[r²SCAN on HSE06 geometries] wurtzite GaN (space group P63mc), As on N's site next to Ca on Ga's site, charge 0, spin 1/2, about C3v symmetry, nucleus: Ga with 4 N at 1.96 to 1.97 Å, 3.12 Å from the atom with the most spin: ⁶⁹Ga quadrupole coupling constant = 1.47 MHz, site spin magnetisation (Voronoi-cell integration) = 0.001 electrons
[r²SCAN on HSE06 geometries] β-gallium oxide, Al on the Ga site neighboring Li on the Ga site, charge -1, spin 1/2, on the Ga site with 4 O at a mean 1.84 Å and the Ga site with 6 O at a mean 2.00 Å, about C1 symmetry, nucleus: Ga with 6 O at 1.84 to 2.15 Å, 4.28 Å from the atom with the most spin: ⁶⁹Ga quadrupole coupling constant = -26.6 MHz, site spin magnetisation (Voronoi-cell integration) = 0.000 electrons